First-principles data

We ran PBEsol on r2SCAN+rVV10 geometries on a free-standing (010) slab of polar orthorhombic (Pca21) Hf₀.₅Zr₀.₅O₂ with 2 cation layers (polar axis c, Hf and Zr in alternate planes, with 2 H2O taken up on each face per 27 Å² cell) (remark: the same calculation in r2SCAN+rVV10 missed its lab check) and found that its surface energy (mean of both faces, relative to the crystal and free H2O at 0 K) is -0.2 J/m².
We ran r2SCAN+rVV10//rev-vdW-DF2 on CH₃OH* dissociation into CH₃* and OH* on Mo(110) with 2.7 preadsorbed CH₂CHCH₂ per nm² (1.12 nm² cell) (remark: the same calculation in rev-vdW-DF2 missed its lab check on clean surfaces' barriers; only an estimate, as no saddle converged) and found that its activation barrier from the adsorbed reactant is 0.78 eV, its reverse activation barrier from the separately adsorbed products is 2.71 eV and its energy of the transition state less that on the clean surface, both relative to the gas is -0.16 eV.
When gaseous WO2H2 (name: dihydridodioxotungsten) is calculated with G0W0@ωB97X-D3(BJ)//ωB97X-D3(BJ) (remark: not checked against measurements), the binding energy of occupied level 7 (counted from the highest, with levels of like energy grouped) is 14.5 eV, the binding energy of occupied level 8 (counted from the highest, with levels of like energy grouped) is 15.0 eV and the binding energy of occupied level 9 (counted from the highest, with levels of like energy grouped) is 28.9 eV.
We ran RPBE//rev-vdW-DF2 on SiH3SiH2 adsorbed on Si-terminated NiSi2(111) precovered with 5.2 CH2CHCH2 per nm² (1.15 nm² cell) (remark: the same calculation in rev-vdW-DF2 missed its lab check on clean surfaces; the surface itself rearranges; the layer rearranges into a higher form than its reference, and a lower one may exist; the layer has a lower arrangement that the search missed; the search may have missed a lower arrangement of the layer) and found that its formation energy (against SiH4(g) and H2(g)) is 1.24 eV and its change in adsorption energy from the clean surface (positive if weaker) is 1.39 eV.
When the H interstitial next to Si substituting for Ga in zinc blende GaP (charge 0, C3v symmetry, local vibrational mode: the 2nd highest of 4, a bend or wag of H across its bond to Si, 2-fold degenerate) is calculated with PBEsol at r2SCAN's lattice, the harmonic wavenumber (64-site cell, one k-point) is 901 cm-1.
We ran r2SCAN on HSE06 geometries on Ti on Al's site next to Zn on Al's site in wurtzite AlN (space group P63mc) (charge +1, spin 1/2, about Cs symmetry, nucleus: Al with 4 N at 1.87 to 1.90 Å, 1.9 Å from the atom with the most spin, mean of 2 alike) (remark: the isotropic part lacks core polarization) and found that its isotropic ²⁷Al hyperfine coupling a is -21.1 MHz and its axial ²⁷Al hyperfine coupling b (A∥ = a + 2b) is 0.62 MHz.
When an O atom (bonded to 1 In and 2 Ga; 3.13 Å from the defect) at an O vacancy holding one H (charge +1; as H on metal; the missing O was bonded to 2 In and 1 Ga; nearest metals Ga at 1.9 Å, In at 2.1 Å, In at 2.4 Å, Ga at 3.0 Å and In at 3.1 Å) in amorphous In-Ga oxide (In:Ga = 2:1) is calculated with HSE06 on r2SCAN geometries (remark: such values missed their lab check; a learned potential made the glass), the quadrupole coupling C_Q of ¹⁷O is 5.62 MHz.
When an In atom (bonded to 6 O; 3.29 Å from the defect) at interstitial H (charge -1; as H on metal; nearest metals Zn at 1.7 Å, Ga at 2.0 Å, In at 2.2 Å, In at 2.3 Å and Zn at 2.9 Å) in amorphous phase of In-Ga-Zn-O with 2:3:1 cation stoichiometry is calculated with HSE06 on r2SCAN geometries (remark: such values missed their lab check, which had only other elements; a learned potential made the glass; usually not the lowest form at this charge), the quadrupole coupling C_Q of ¹¹⁵In is 191 MHz.
When an O atom (bonded to 2 In and 1 Ga; 2.85 Å from the defect) at interstitial H (charge -1; as H on metal; nearest metals In at 2.0 Å, In at 2.0 Å, Zn at 2.6 Å, Zn at 3.0 Å and Ga at 3.2 Å) in amorphous phase of In-Ga-Zn-O with 5:1:3 cation stoichiometry is calculated with r2SCAN (remark: not checked against measurements; a learned potential made the glass; usually not the lowest form at this charge; without the cell's charged background, about 0.2 eV higher per unit of positive charge; with the core hole its sign may differ), the initial-state O 1s binding-energy shift (relative to its element's mean in the defect-free film) is -0.26 eV and the initial-state O 1s binding-energy shift (relative to the same atom without the defect) is -0.14 eV.
When a CuInP₂S₆-type monolayer of CuLaP₂Se₆ (uniform polarization reversal at fixed lattice) is calculated with r2SCAN+rVV10 (remark: not checked against measurements), the switching barrier is 108.67 meV per 10-atom cell.
When the Al-terminated NiAl(100) slab with one Ir atom substituted for Al in its uppermost atomic plane is calculated with BEEF-vdW on rescaled rev-vdW-DF2 geometries (remark: the same calculation in rev-vdW-DF2 missed its lab check on pure metals), the segregation energy (from the like site 5.7 Å deep, negative if this site is favored) is -1.45 eV.
We ran optB88-vdW//rev-vdW-DF2 on the reaction Ru(cymene)(chd)* → Ru(cymene)* + chd* on Ru(10-15) precovered with 5.9 NH per nm² (1.69 nm² cell, chd: 1,3-cyclohexadiene, cymene: p-cymene) (remark: the same calculation in rev-vdW-DF2 missed its lab check on clean surfaces' barriers; the layer rearranges into a higher form than its reference, and a lower one may exist; an adsorbate's ring lies on the surface, and has nearly left its metal; an adsorbed state may be short-lived; the search may have missed a lower arrangement of the layer) and found that its activation barrier from the adsorbed reactant is 0.08 eV.
When one W atom adsorbed on two Pt monolayers grown pseudomorphically on Ir(111) is calculated with PBEsol (remark: the same calculation in r2SCAN+rVV10 missed its lab check on metal adatoms; the added element's arrangement is assumed), the adsorption energy from the free atom (negative if bound) is -6.151 eV.
When the band of the antisymmetric Hf-O stretch of O bonded to Hf and Si (mixed with the Si-O stretch of O bonded to Hf and Si; one mode per cell) at the reacting site after the step O-H* + O-HfCl3* → (O)2HfCl2* + HCl (earlier: HfCl4 binds at O-H and loses Cl as HCl) on OH/H-terminated Si(100)-(2×1) (one of each per dimer, all OH on the same side of the dimer row) (1.2 nm² cell) is calculated with rev-vdW-DF2 (remark: not checked against measurements; the product may have lower forms), the infrared intensity (per cell, field normal to the surface) is 0.1 km/mol.
We ran B3LYP-D4/C-PCM on the first saddle point for oxidation of the Si-Si bond of Si(OH)₃-SiH₂F, a cluster model of silicon, by the HO₂⁻ anion in water (3 further explicit waters, etchant at 1 mol/L, multistep oxidation; at this point: Si-O forms and H transfer) and found that its Si-Si distance (bond to the leaving group) is 2.358 Å and its magnitude of the imaginary frequency is 798 cm-1.
We ran transition-state theory on RPBE//r2SCAN+rVV10 on the reaction O-AlMe2* + MeOH → O-AlMe(OMe)* + CH4 (co-reactant's ligand exchange; following O-H* + AlMe3 → O-AlMe2* + CH4; the grafted Al is bonded to one O and one OH of the surface) on (101)-oriented alpha-cristobalite SiO₂ with a silanol number of 4.9 OH/nm2 (all single silanols) (1.63 nm² cell) (remark: r2SCAN+rVV10 missed its lab check on barriers) and found that its log10 of the rate constant of crossing the barrier in s⁻¹ (from the adsorbed state, 100 °C) is 4.2, its log10 of the rate constant of crossing the barrier in s⁻¹ (from the adsorbed state, 200 °C) is 5.8, its log10 of the rate constant of crossing the barrier in s⁻¹ (from the adsorbed state, 300 °C) is 6.9 and its log10 of the rate constant of crossing the barrier in s⁻¹ (from the adsorbed state, 400 °C) is 7.7.
We ran PBEsol on the band of the bend of OH bonded to Ga and In (one mode per cell) at the reacting site before the step O-HfCl3* + H2O → O-HfCl2(OH)* + HCl (earlier: HfCl4 binds at O-H and loses Cl as HCl) on a-InGaZnO₄ terminated by OH at an areal density of 6.9 nm⁻² (1.2 nm² cell) (remark: not checked against measurements; one small patch, and a learned potential made the glass; other bonds also changed, which the equation doesn't show) and found that its infrared intensity (per cell, field normal to the surface) is 7.0 km/mol.
When a metal-ferroelectric-metal stack of (111)-oriented Pca2_1 Hf₀.₅Zr₀.₅O₂ and Pt(111) electrodes at zero bias (6 cation planes thick, ordered alloy, fcc Pt strained to fit the film, abrupt single-domain model, polarization counted from cubic fluorite, with Si in place of all the outermost cations at its top interface, polarized toward the top interface) is calculated with TASK on r2SCAN+rVV10 geometries (remark: not checked against measurements; an electrode reconstructed; rough, as the potential in the film isn't linear), the out-of-plane electric field in the film (negative if it opposes the polarization) is -2.7 MV/cm.
We ran ωB97M-V//ωB97X-D3(BJ) on the gas-phase dissociation Zr(OMe)4(SMe2)⁺ → Zr(OMe)3(SMe2)⁺ + OCH3 (remark: not checked against measurements) and found that its dissociation energy at 0 K is 1.28 eV.
We ran r2SCAN on TiN (space group Fm-3m) (in shear on (111) along [11-2], other stresses relaxed) and found that its volume change (at 1.4% shear strain) is 0.0 %, its volume change (at 3.5% shear strain) is 0.1 %, its volume change (at 7% shear strain) is 0.5 %, its volume change (at 10.5% shear strain) is 1.0 % and its volume change (at 14% shear strain) is 1.8 %.
We ran r2SCAN on the C interstitial in sinoite (Si₂N₂O) (in the lowest form on its migration path) (remark: a rival form or path lies close; not checked against measurements) and found that its relaxation volume (charge -2, Fermi level at the valence band top) is 14.0 Å³ and its relaxation volume (charge -2, Fermi level at the conduction band bottom) is -7.3 Å³.
When a shorted capacitor of polar (Pca21) ZrO2 (001) on Ti-ended TiN(111) and under Mo(110) (8 cation planes thick, rock-salt TiN and bcc Mo strained to fit the film, abrupt single-domain model, polarization counted from cubic fluorite, polarized away from the top interface, planes counted from the interface that the polarization points away from) is calculated with r2SCAN+rVV10 (remark: not checked against measurements), the density of states at the Fermi level in cation plane 7 is 0.075 per eV per cation and the density of states at the Fermi level in cation plane 8 is 0.35 per eV per cation.
We ran rev-vdW-DF2 on an ordered monolayer of the alcohol C12H26O (R-OH → RO* + H*, R = dodecyl, H* on a surface anion) on bare tetragonal SrTiO3(001), SrO-ended (3.3 molecules per nm², 1 per cell) (remark: this kind of calculation missed its lab check) and found that its monolayer thickness (from the uncoated surface's top atom to the molecules', not counting H) is 10.5 Å.
When the protolysis reaction RuCl₄(g) + (CH₃)₂NNH₂(g) → Ru(CH₃N(CH₃)NH)Cl₃(g) + HCl(g) is calculated with ωB97X-D3(BJ) (remark: a ground state's spin is unsure), the Ru-N distance (new bond in the first product) is 1.90 Å, the Ru-N Mayer bond order (new bond in the first product) is 1.46 and the Hirshfeld charge on the Ru in the first product is 0.49 e.
When the reaction chd* → cyclo[CH2CHCHCHCHCH]* + H* on Rh(111) precovered with 2.5 Me-amd per nm² (1.57 nm² cell, Me-amd: N,N'-dimethylacetamidinate, chd: 1,3-cyclohexadiene) is calculated with harmonic transition-state theory on RPBE//rev-vdW-DF2 (remark: any barrier to entering the layer is left out; may be too fast, as any rise to the separated fragments isn't counted), the log10 of the reaction probability per collision from the gas (300 °C, if the layer doesn't block it) is -19.8.
When the gas-phase reaction Mo(cyclo[CH2CHCHCHCHCHCH])(CO)2 + Si(NH2)(OSiH3)3 → MoH(NHSi(OSiH3)3)(cyclo[CH2CHCHCHCHCHCH])(CO)2 (second reactant: a molecular model of an amino group on oxide; surface modeled: silicon oxynitride) is calculated with ωB97X-D3(BJ) (remark: a species has a lower, rearranged form; the path may end in a higher isomer of the product), the Hirshfeld charge on the Mo in the product is 0.40 e.
We ran optB86b-vdW on r2SCAN geometries on vacancy-assisted Nb migration in Ti₃SiC₂ (space group P6₃/mmc) (on Si's site, paired with a vacancy of Si) (remark: not checked against measurements) and found that its solute-vacancy binding energy (positive if they attract) is -0.05 eV.
We ran PBEsol on HSE06 geometries on substitutional O next to substitutional Al in diamond (C) (charge 0, spin 1/2, about Cs symmetry, nucleus: Al with 1 O at 1.71 Å and 3 C at 1.77 to 1.80 Å, part of the defect, 2.66 Å from the atom with the most spin) and found that its quadrupole coupling eQVzz/h of ²⁷Al is 23.1 MHz and its net spin on the atom (in its Voronoi cell) is 0.010 electrons.
When the gas-phase ion-pair formation e⁻ + TiCl3(NCO) → TiCl2(NCO)⁺ + Cl⁻ + e⁻ is calculated with CCSD(T)//ωB97X-D3(BJ) (remark: not checked against measurements; some of this molecule's thresholds have a large triples correction), the thermochemical threshold energy at 0 K is 9.07 eV.
When the reaction Al-O + H2 → Al-H + H-O of one molecule with one Al-O bond in Zr₂Al₂O₇ (amorphous) (at one 1.73 Å bond picked as typical, with the attacked Al bonded to 4 O, and the leaving O to 2 Al and 1 Zr at angles of 117° and 130° to the bond) is calculated with r2SCAN+rVV10 (remark: a learned potential made the glass; other bonds change too; rough, as the saddle's unstable mode wasn't resolved; the attacked bond doesn't fully break), the zero-point correction to the transition-state energy (relative to the free gas and the empty glass) is 0.19 eV.
We ran DD-PBE0 on HSE06 geometries on Cd substituting for In in bixbyite In₂O₃ (space group Ia-3) (charge 0, spin 1/2, on the In site with 6 O at a mean 2.19 Å, about C2 symmetry) and found that its net spin on all the Cd atoms is 0.09 electrons, its net spin on all the In atoms is -0.03 electrons and its net spin on all the O atoms is 0.94 electrons.
When Cl bound to the N vacancy in Ti₂CN (space group I4₁/amd) (Cl next to 6 Ti and 8 C and 4 N) is calculated with r2SCAN (remark: not checked against measurements; the lowest interstitial has a host atom off its site, which may take a high barrier to reach; in the undisturbed crystal it would dissolve less, bind to vacancies much more strongly and perhaps move faster; the small cell strains the interstitial, raising its energy), the binding energy of interstitial Cl to the vacancy (positive if they attract, without zero-point energy) is 6.18 eV and the binding energy of interstitial Cl to the vacancy (positive if they attract, with zero-point energy) is 6.18 eV.